First-principles data

crystal, symmetry, system, method, remark, result
otherwise H-terminated Si(110), -, "band of the antisymmetric deformation of GeH3 bonded to Ge (mixed with the antisymmetric deformation of GeH3 bonded to Si; 2 modes per cell) at the reacting site after the step Ge2H6(g) → GeH3* + GeH3* (at two bonded surface atoms (bare Si and bare Ge)), 1.3 nm² surface cell", r²SCAN+rVV10, the product may have lower forms, relative contribution of the named vibration to the band 66 %
gaseous SeH(SiH3), -, name: hydrido(silyl)selenium, binary-encounter-Bethe (BEB) theory on G0W0 levels//ωB97X-D3(BJ), not checked against measurements, Maxwellian electron-impact ionization rate coefficient at Te = 2 eV 3.6e-16 m³/s; Maxwellian electron-impact ionization rate coefficient at Te = 3 eV 2.8e-15 m³/s; Maxwellian electron-impact ionization rate coefficient at Te = 5 eV 1.7e-14 m³/s; Maxwellian electron-impact ionization rate coefficient at Te = 10 eV 7.9e-14 m³/s
shorted thin-film capacitor of wurtzite-structured Al0.67Sc0.33N(0001) with Ti-terminated TiN(111) as top and bottom electrodes, -, "8 cation planes thick, ordered alloy with zigzag chains of the rarer cation, rock-salt TiN strained to fit the film, abrupt single-domain model, with 1 N removed and 1 O added for each outermost cation at its top interface, polarized toward the top interface", LDA on r²SCAN+rVV10 geometries, "not checked against measurements; the electrode is strained by up to 5.6%; a band edge is near the Fermi level in r2SCAN+rVV10, so carriers may spill into the film", n-type Schottky barrier shift at the top interface with respect to the stoichiometric case -1.54 eV
ferroelectric lithium niobate, -, substitutional tungsten on the niobium site, DD-RSH-CAM, "spin-orbit coupling matters here, and is left out; less sure for a partly filled d or f shell; a charge may not be stable", (−1/0) defect level below the bottom of the conduction band 1.08 eV
the reactant complex of the gas-phase ligand exchange IrCl3 + Al(C2H5)3 → Ir(C2H5)Cl2 + Al(C2H5)2Cl, -, triplet, PW6B95-D3(BJ)//ωB97X-D3(BJ), not checked against measurements; strong spin-orbit coupling is left out, enthalpy relative to the separated reactants at 298 K -111.6 kJ/mol
amorphous InZnO_x (In/Zn = 1/3), -, "Zn atom (bonded to 4 O; 2.64 Å from the defect) at an O vacancy holding one H (charge +1; as H on metal; the missing O was bonded to 1 In and 3 Zn; nearest metals Zn at 1.8 Å, In at 2.1 Å, Zn at 2.5 Å, Zn at 2.6 Å and Zn at 2.9 Å)", r2SCAN meta-GGA, "not checked against measurements; a learned potential made the glass; without the cell's charged background, about 0.2 eV higher per unit of positive charge; with the core hole its sign may differ", initial-state contribution to the Zn 1s binding energy shift from the average over Zn atoms in the defect-free film 0.48 eV; initial-state ΔBE(Zn 1s) vs. the same atom without the defect 0.51 eV
hafnium oxide, #29, "substitutional silicon on the hafnium site adjacent to an oxygen self-interstitial, charge +1, spin 1/2, about C1 symmetry, nucleus: O with 1 O at 1.31 Å and 2 Hf at 2.25 to 2.26 Å, 1.31 Å from the atom with the most spin", HSE06 hybrid DFT, the electron may be partly the host's own, l = 1 component of the spin population in the atom's PAW sphere 0.240 electrons
disilicon dinitride oxide, #36, "substitutional aluminum on the silicon site adjacent to substitutional carbon on the nitrogen site, charge 0, C1 symmetry, local vibrational mode: the only one, in a phonon gap", r2SCAN meta-GGA, "its lab check passed, but had no case like this", ¹²C→¹³C isotope shift of the harmonic frequency for the defect's C atom -22.5 cm^-1
single Co adatom on Ta(110) with Ru in a quarter of its top layer, -, -, transition-state theory on RPBE with r²SCAN+rVV10's prefactor, not checked against measurements; the added element's arrangement is assumed, hopping rate per path in the easiest direction at 25 °C 150 s⁻¹; hopping rate per path in the easiest direction at 100 °C 18000 s⁻¹; hopping rate per path in the easiest direction at 250 °C 4.3e+06 s⁻¹; hopping rate per path in the easiest direction at 400 °C 9.1e+07 s⁻¹
CH3NCCH2(ads) → CH3N(ads) + CH2C(ads) on Ni2Al3(10-11) with Al termination, -, -, harmonic transition-state theory on r²SCAN+rVV10//rev-vdW-DF2, "the same calculation in rev-vdW-DF2 missed its lab check on barriers; the barrier may be far too high, as the path may not begin at the reactant's lowest pose", "log10 of the rate constant of the forward reaction in s⁻¹ at 200 °C -3.1; log10 of the rate constant of the forward reaction in s⁻¹ at 300 °C -0.2; log10 of the rate constant of the forward reaction in s⁻¹ at 400 °C 1.8; common logarithm of the rate constant of the back reaction in s⁻¹ per site, at 300 °C and unit coverages -7.3; log10 of the reactive sticking probability at 300 °C 0.0"
Sc on Al sites at the coincidence-matched interface of N-terminated wurtzite AlN(000-1) with Al3Sc(111), -, "4:13 surface-cell coincidence at 13.9° rotation, AlN strained by 3.2% and 3.2%, one antisite atom per 1.16 nm²", r2SCAN meta-GGA, "this method missed its lab check; an idealized interface, with no sites tried inside the AlN; the conductor would break within itself first; the fracture surfaces are metastable; includes a transfer of charge that parted faces wouldn't have", "Rice–Wang cohesion change ΔW_sep per antisite atom on the AlN fracture surface (negative means embrittling, positive means strengthening) -4.21 eV; change in work of separation normalised per unit area, antisite on the AlN fracture surface -0.58 J/m2"
gaseous AlMe3(py), -, name: trimethyl(pyridine)aluminium, binary-encounter-Bethe (BEB) theory on G0W0 levels//ωB97X-D3(BJ), not checked against measurements, electron-impact TICS at 10 eV 0.373 Å²; electron-impact TICS at 12 eV 1.45 Å²; electron-impact TICS at 15 eV 4.63 Å²; electron-impact TICS at 20 eV 10.6 Å²; electron-impact TICS at 30 eV 19.1 Å²; electron-impact TICS at 50 eV 25.7 Å²
H2O2 on anatase TiO2(101) fluorinated to 5.2 nm⁻² terminal F plus 5.2 nm⁻² bridging F, -, "molecular adsorption, coverage 0.86 nm⁻²", ωB97M-V//r²SCAN+rVV10, not checked against measurements, adsorption energy E_ads (negative = exothermic) -0.33 eV
non-crystalline In–Ga–Zn oxide with [In]:[Ga]:[Zn] = 2:3:1, -, "Ga atom (bonded to 5 O; to 6 O without the defect; 2.51 Å from the defect) at an O vacancy holding two H (charge +2; as one H on metal and a hydroxyl; the missing O was bonded to 1 In and 2 Ga; nearest metals Ga at 1.9 Å, In at 2.1 Å, Ga at 2.5 Å, In at 3.1 Å and Ga at 3.5 Å)", r2SCAN meta-GGA, "not checked against measurements; a learned potential made the glass; without the cell's charged background, about 0.2 eV higher per unit of positive charge; with the core hole its sign may differ", initial-state contribution to the Ga 1s binding energy shift from the average over Ga atoms in the defect-free film 0.50 eV; initial-state ΔBE(Ga 1s) vs. the same atom without the defect 0.63 eV
Al vacancy near the interface of pseudomorphic Al0.5Ga0.5N on GaN(0001), -, "1.0 Å into the Al0.5Ga0.5N from interface 2, the N face, (000-1), of GaN against Al0.5Ga0.5N, at a site bonded to 4 N, Fermi level at the VBM of GaN, against fcc Al", HSE06 hybrid DFT, one site in one model; the defect moves or rebonds away from this site; a hybrid's energy for a metal is a doubtful reference; not checked against measurements, formation energy of the +2 charge state 8.41 eV
gas-phase dissociation S(NHMe)(NEtMe) → S(NEtMe) + NHMe, -, -, r²SCAN-D4//ωB97X-D3(BJ), not checked against measurements, 0 K bond dissociation energy 1.98 eV
"In/Mo co-substituted rutile TiO2 (2 In and 1 Mo per 16 f.u., each replacing one Ti)", -, "space group P1, lowest-energy configuration sampled, fully relaxed at zero pressure, a ≤ b in the parent rutile frame", DFT (PBEsol), the same calculation in PBEsol on the r2SCAN+rVV10 structure missed its lab check; the rutile cell can't hold a distortion that may lower it, optical dielectric constant along the a axis 6.66; bb component of the electronic dielectric tensor 6.63; cc component of the high-frequency dielectric tensor ε∞ 7.74
N dopant at the O site of amorphous In-Ga-O with cation ratio In:Ga = 1:5, -, averaged over sites, HISS, "a learned potential made the glass; not checked against measurements, and a related check on crystals missed; the sites that gave a value needn't be typical", "incorporation energy of ½N2 into the O vacancy (initial charge +2, final charge -1, Fermi energy at the CBM, negative if exothermic) -2.69 eV"
4H-silicon carbide, -, "platinum in an interstitial position, 4H polytype, charge 0, atom: C with 3 Si at 1.78 to 1.90 Å and 1 Pt at 2.00 Å, 2.0 Å from the defect", r²SCAN ΔSCF, such values missed their lab check, C 1s core-level shift relative to the same site in the perfect crystal -0.73 eV; C 1s binding energy minus its site-averaged value in the defect-free lattice -0.75 eV; initial-state contribution to the C 1s core-level shift relative to the same site in the perfect crystal -0.40 eV; screening contribution to the C 1s binding-energy shift with respect to the corresponding site in the pristine crystal -0.33 eV
gas-phase dissociative ionization e⁻ + AsMe2(NiPr2) → AsMe2 + NiPr2⁺ (rearranged) + 2 e⁻, -, -, PBE0-D3(BJ)//ωB97X-D3(BJ), not checked against measurements, thermochemical threshold at 0 K 6.89 eV
"Mo-segregated Cu(111)/wz-AlN(000-1) coincidence interface, N-terminated", -, "0.72 nm² of interface per solute atom, surface cell ratio 13:9, relative rotation 13.9°, residual AlN strain -2.2% / -2.2%", RPBE, "the same calculation in r2SCAN missed its lab check; an idealized interface, with no sites tried inside the AlN; the cell's two interfaces act on each other across the thin layer; the fracture surfaces are metastable; the conductor would break within itself first", "Rice-Wang change in cleavage work per impurity atom (negative when embrittling), impurity left on the Cu side of the cleaved interface 0.13 eV"
OsAl, #221, "potassium diffusion via vacancies, Al-site species + V_Al pair, chemical-potential range cut off by elemental precipitation or spontaneous vacancies, stability against other compounds not imposed", optB86b-vdW on r²SCAN geometries, the same calculation in r2SCAN missed its lab check; diffusion in real samples may be far faster, Q with thermal equilibrium vacancies (Os-rich limit) 4.38 eV; Q with thermal equilibrium vacancies (Al-rich limit) 5.12 eV
non-crystalline In–Ga–Zn oxide with [In]:[Ga]:[Zn] = 1:4:1, -, "16 non-hydroxyl O atoms (those within 4 Å of the defect) at interstitial H (charge +1; as a hydroxyl; nearest metals Ga at 2.4 Å, Ga at 2.4 Å, Ga at 2.7 Å, In at 3.1 Å and Ga at 3.1 Å)", r2SCAN meta-GGA, "not checked against measurements; a learned potential made the glass; without the cell's charged background, about 0.2 eV higher per unit of positive charge", mean initial-state chemical shift in O 1s binding energy with respect to the same sites in the defect-free host 0.22 eV
aluminum, #225, "random distribution of Sb on the Al sublattice, N_defects/N_sites = 12.0/100", DFT (PBEsol), "a cell changed shape, which a film might not allow", "RMS atomic displacement from lattice sites 0.21 angstrom; ε_max, largest principal strain against the volume-matched perfect crystal, in any cell, ±2 pp 3.6 %"